Q: What does MACE-MPA-0 (machine-learned potential) give for alpha-Ti (P63/mmc) (+1% uniaxial strain along [11-20], other dimensions held)?
A: The strain energy per atom is 1.025 meV/atom and the applied uniaxial stress (σ > 0 for tension) is 1.888 GPa.

Q: What does AM05 give for caesium potassium antimonide (Fm-3m, No. 225) ((001) biaxial strain, ε = -2%)?
A: The strain energy per atom is 2.252 meV/atom and the half-trace of the in-plane stress tensor (compression negative) is -0.440 GPa.

Q: What does PET-OMat-S (machine-learned potential) give for the barium calcium telluride Ba4CaTe5 (I4/mmm, No. 139) ((110) biaxial strain, ε = +0.8%)?
A: The strain energy per atom is 1.215 meV/atom and the half-trace of the in-plane stress tensor (compression negative) is 0.563 GPa.

Q: What does MACE-MPA-0 (machine-learned potential) give for rock-salt scandium monoselenide ((001) biaxial strain, ε = -2%)?
A: The strain energy per atom is 11.07 meV/atom and the half-trace of the in-plane stress tensor (compression negative) is -4.673 GPa.

Task: estimate the MACE-MPA-0 (machine-learned potential) result for Ga3B4P7 (I-4m2) (-2% biaxial strain in the (100) plane).
Answer: strain energy per atom 8.140 meV/atom and half-trace of the in-plane stress tensor (compression negative) -4.423 GPa

Q: What does MACE-MPA-0 (machine-learned potential) give for intermetallic Ta3WCo2 (Fmm2, No. 42) ((001) biaxial strain, ε = +0.75%)?
A: The strain energy per atom is 1.619 meV/atom and the half-trace of the in-plane stress tensor (compression negative) is 2.282 GPa.

Q: What does PET-OMat-S (machine-learned potential) give for cobalt distannide (I4/mcm, No. 140) (under uniaxial strain of +1.2% in the [100] direction)?
A: The strain energy per atom is 1.363 meV/atom and the applied uniaxial stress (σ > 0 for tension) is 1.912 GPa.

Task: estimate the PET-OMAD-S+D3(BJ) (machine-learned potential) result for AlGa2NP2 (P3m1, No. 156) ((0001) biaxial strain, ε = +3%).
Answer: strain energy per atom 17.36 meV/atom and half-trace of the in-plane stress tensor (compression negative) 5.392 GPa

Q: What does GGA-PBEsol give for SiGe (Imm2, No. 44) ((001) biaxial strain, ε = -2.4%)?
A: The strain energy per atom is 12.34 meV/atom and the half-trace of the in-plane stress tensor (compression negative) is -3.735 GPa.

Q: What does GGA-PBEsol give for Al7InN5AsP2 (Pm, No. 6) (under uniaxial strain of +1% in the [010] direction)?
A: The strain energy per atom is 0.529 meV/atom and the applied uniaxial stress (σ > 0 for tension) is 1.354 GPa.

Q: What does PET-MAD-S 1.6+D3(BJ) (machine-learned potential) give for 4H-stannic sulfide ((0001)-plane biaxial strain: +2%, cell clamped out of plane)?
A: The strain energy per atom is 9.657 meV/atom and the half-trace of the in-plane stress tensor (compression negative) is 3.238 GPa.

Task: estimate the GGA-PBEsol result for cubic barium silicide (under uniaxial strain of +0.5% in the [001] direction).
Answer: strain energy per atom 0.121 meV/atom and applied uniaxial stress (σ > 0 for tension) 0.311 GPa

Task: estimate the vdW-DF3-opt1 result for the lanthanum iridium hydride LaIrH6 (R-3m, No. 166) ((11-20) biaxial strain, ε = -2.4%).
Answer: strain energy per atom 5.423 meV/atom and half-trace of the in-plane stress tensor (compression negative) -4.048 GPa

Q: What does HSE06 hybrid DFT give for Pt7Ni2 (P-31m) (+2.4% biaxial strain in the (11-20) plane) (remark: doubtful)?
A: The strain energy per atom is 17.26 meV/atom and the half-trace of the in-plane stress tensor (compression negative) is 7.861 GPa.

Task: estimate the r2SCAN meta-GGA result for pseudobrookite-type dialuminium titanium pentaoxide ([001] axis strained by +2%, remaining dimensions unchanged).
Answer: strain energy per atom 3.660 meV/atom and applied uniaxial stress (σ > 0 for tension) 5.562 GPa

Q: What does vdW-DF2 give for the strontium hafnium vanadium oxide SrHfV2O8 (C2/m, No. 12) (under uniaxial strain of +0.75% in the [001] direction)?
A: The strain energy per atom is 0.173 meV/atom and the applied uniaxial stress (σ > 0 for tension) is 0.580 GPa.